Simulation summary

- V_O with NH added, near the amorphous La2O3/amorphous SiO2 interface, 0.5 Å into the amorphous La2O3 from interface 1: HSE06 hybrid DFT (remark: one site in one model; shallow levels aren't counted; the passivant doesn't stay bonded at the defect; includes a wider rearrangement of the stack; a more oxidized form may be more stable; its depth differs with its charge) energetically favored charge state with the Fermi level at the top of the valence band of amorphous La2O3 6 e, stable charge q with the Fermi energy at the amorphous La2O3 conduction-band edge -2 e
- oxygen vacancy (V_O) close to the interface between amorphous La2O3 and amorphous HfO2, 3.2 Å into the amorphous HfO2 from interface 2, at a site bonded to 3 Hf: HSE06 hybrid DFT (remark: one site in one model; shallow levels aren't counted; a lower structure may be missing) energetically favored charge state with the Fermi level at the top of the valence band of amorphous La2O3 2 e, stable charge q with the Fermi energy at the amorphous La2O3 conduction-band edge -2 e